Calculated properties

According to r2SCAN+rVV10, C₁₂H₂₆Br₂CaN₆O₈ (space group P1̄) has an unsigned quadrupole coupling constant (QCC) of Br of 37.4 MHz and a max. NQR freq. (Br) of 19.7 MHz.